Compound; Case; Functional; Remark; Result
isolated slab with 8 metal-atom layers built from bulk ferroelectric Pca21 HfO2 in the (011) orientation; polar c direction, ε_∥ = +1.5% (biaxial), each 38 Å² cell carrying 1 extra OH⁻ on its positive surface and 1 extra H⁺ on its negative surface; r²SCAN+rVV10; not checked against measurements; "CN_eff (cation layer 7 from the polarization's positive face) 6.8; CN_eff (cation layer 8 from the polarization's positive face) 5.3"
isolated slab with 8 metal-atom layers built from bulk ferroelectric Pca21 Hf0.5Zr0.5O2 in the (101) orientation; polarization along c, alternating Hf and Zr planes, 2 O per 37 Å² cell on each surface replaced by 2 F each; r²SCAN+rVV10; "not checked against measurements; it may have no barrier to the lower form; only metastable"; "CN_eff (cation layer 7 from the polarization's positive face) 6.8; CN_eff (cation layer 8 from the polarization's positive face) 5.3"
a free-standing (011) film of 8 cation layers cut from polar orthorhombic (Pca21) ZrO2; polar axis c, with 3 NH3 taken up on each face per 38 Å² cell; r²SCAN+rVV10; "not checked against measurements; it may have no barrier to the lower form; only metastable"; "CN_eff (cation layer 7 from the polarization's positive face) 6.6; CN_eff (cation layer 8 from the polarization's positive face) 6.7"
a free-standing (100) film of 10 cation layers cut from rutile (P42/mnm) TiO2; bare; r²SCAN+rVV10; not checked against measurements; "ECoN in cation layer 7 (numbered from the side with the higher vacuum level) 5.9; ECoN in cation layer 8 (numbered from the side with the higher vacuum level) 5.9; ECoN in cation layer 9 (numbered from the side with the higher vacuum level) 5.7; ECoN in cation layer 10 (numbered from the side with the higher vacuum level) 4.5"
wurtzite GaN (0001) slab model (space group P63mc, 7 cation layers, no substrate); bare surfaces; r²SCAN+rVV10; not checked against measurements; CN_eff (cation layer 7 from the polarization's positive face) 3.7
unsupported slab model of β-Ga2O3(010) built from 7 cation layers of the C2/m crystal; pristine surface, indexed using lattice parameters 12.2, 3.0 and 5.8 Å; r²SCAN+rVV10; "not checked against measurements; it may have no barrier to the lower form; only metastable"; ECoN in cation layer 7 (numbered from the side with the higher vacuum level) 3.4